First-principles data

monoclinic zirconium(IV) oxide; r²SCAN; elastic tensor component C46: -9.8 GPa
tetragonal Ra₂CoF₆ in I4/mmm; r2SCAN+U shifted to the HSE06 gap; threshold energy for direct absorption of 1 per micrometer: 6.87 eV; calculated offset of the absorption onset above the band gap: 1.82 eV; threshold energy for direct absorption of 10 per micrometer: 6.93 eV; coefficient of direct absorption for 589 nm light: 0.00 per μm; ideal solar cell efficiency for a 0.5 μm thick absorber with direct absorption only: 0.0 %
orthorhombic Ag₂PbGeS₄ in Ama2; r²SCAN; electron band mass: 0.56 m₀
tetragonal LaNiRhGa₂ in P4/nmm; r²SCAN; D(E_F): 0.64 per eV per atom